| Formula | System | Functional | Remark | Result |
|---|---|---|---|---|
| H-passivated 4H-SiC(0001̄), one H on each outermost C, after 24.4 O per nm² have been taken up | 0.98 nm² cell | r2SCAN+rVV10 | a rebuilt layer, which a real surface needn't reach; on the hexagonally stacked one of this polytype's two terraces | mean net Bader charge before modification, lifted surface C atoms bonded to 1 added O atoms -2.19 e; mean Bader charge on the modified surface, lifted C bonded to 1 added O 0.82 e |
| Rh(100) surface carrying 3.5 adsorbed hydrogen atoms per nm², with no termination before adsorption | 1.15 nm² cell | r2SCAN+rVV10 | its electronic state is in doubt | mean net atomic charge (Bader) before modification, surface Rh that gains 2 added H neighbors -0.04 e; ⟨q_Bader⟩ after modification, surface Rh coordinated by 2 added H 0.08 e; mean Rh–Rh back-bond length before modification, for back bonds that stay intact, surface Rh bonded to 2 of the added H 2.650 angstrom; average length of the unbroken Rh–Rh back bonds after surface modification, for surface Rh atoms with 2 added H attached 2.672 angstrom |